PET-MAD-S 1.6 (machine-learned potential) gives a 2D sheet of Bi1 Sb3 Se16 Ta4 an energy of mixing from SbTaSe4 and BiTaSe4 as such sheets of 0.644 meV/atom.
DFT (PBEsol) gives a sheet of BiSbTa2Se8 (remark: doubtful: the cell and its end members may not have kept one structure) an energy of mixing from SbTaSe4 and BiTaSe4 as such sheets of 2.186 meV/atom.